Calculated properties

hexagonal Pt₂Ge [P6̄2m], keeping the Ni₂Ge lattice / r²SCAN / average nearest-neighbor distance ⟨dNN⟩: 2.366 Å / first-shell ⟨d⟩ at the Pt site: 2.605 Å
orthorhombic H₅NCl₂ [Imm2] / DFT-LDA / theoretical bandgap energy: 5.45 eV